Calculated properties

Calculations on Mg2Au4Se3S5 in P1, #1 with r2SCAN yield a formation energy per atom of -0.49 eV atom⁻¹. Calculations on Mg2Zn3STe4 in R3m, #160 with MACE-MPA-0 (machine-learned potential) yield a formation energy per atom of -0.73 eV atom⁻¹.